Computed values

C dangling bond (backed by three Si, a C adatom over a second-layer C) with added Cl near the interface of SiO2 on the polar faces of 4H-SiC, a-SiO<sub>2</sub>, 0.4 Å from interface 1 with the Si-terminated (0001) face of 4H-SiC; TASK (remark: one site in one model; a lower structure may be missing; the passivant also bonds to other atoms; the defect moves or rebonds away from this site; the same calculation in HSE06 missed its lab check); trap energy E<sub>T</sub> − E<sub>V</sub> for the +2/0 transition, with E<sub>V</sub> of 4H-SiC: 0.63 eV